rhombohedral K2Sn2O3 by r²SCAN+rVV10, calibrated -> ¹¹⁹Sn isomer shift 2.08 mm/s
Gd2SnS2Br4 in #164 by r²SCAN+rVV10, calibrated -> ¹¹⁹Sn isomer shift 4.27 mm/s